Ag2HgGeTe4 (space group I-42m) by r²SCAN => formation energy -0.12 eV per atom
ordered In0.25Ga0.25Al0.5N (space group C2/m), at 2.5 GPa by evGW@r2SCAN => theoretical smallest direct gap 3.814 eV
SrSnSSe (space group Pmm2) by PET-MAD-S 1.6 (machine-learned potential) (remark: without LO-TO splitting) => highest zone-center phonon 208 cm⁻¹
TiTaGe2 (space group Pmmm) by r²SCAN => density of states within about 0.2 eV of the Fermi level 0.501 states/eV per atom, mean Fermi velocity 5.494 10⁵ m/s
Sr2Au (space group I4/mmm) by SevenNet-l3i5 (machine-learned potential) (remark: without LO-TO splitting) => highest zone-center phonon 113 cm⁻¹
TiB3 (space group C2/m) by GGA-PBEsol => electron-phonon coupling constant λ 0.266, electrons' mean free path at 300 K 15.53 nm
CuAlS2 (space group P3m1) by DFT-LDA => theoretical band gap 0.96 eV; vs experiment: CuAlS2 (I-42d): band gap = 3.45 eV
ZrZnSn (space group P63/mmc) by MACE-MPA-0 (machine-learned potential) (remark: doubtful: it relaxed to a cell whose proportions differ from the given one's by over 8%) => volume 19.8 Å³ per atom
ordered W0.375Mo0.625 (space group C2) by EAM (force field) => lowest optical phonon at the zone centre (negative if imaginary) 132.9 cm⁻¹
MgYAu2Cd2 (space group P-3m1), (0001) in-plane biaxial strain of +1.5% by MS-PBEl => volume 21.6 Å³ per atom
Pd2AuZn3 (space group P4/mmm), +1.5% biaxial (001) strain at constant perpendicular cell length by PET-OMAD-S (machine-learned potential) => lowest optical phonon at the zone centre (negative if imaginary) 56.41 cm⁻¹
half-Heusler TiPtGe (space group F-43m), -0.75% uniaxial strain along [110] by r²SCAN => density 9.992 g/cm³, mean distance to the nearest neighbour 2.569 Å, shortest distance from Ge to its first shell of neighbours 2.570 Å, longest distance from Ge to its first shell of neighbours 2.576 Å, mean transverse strain 0.239 %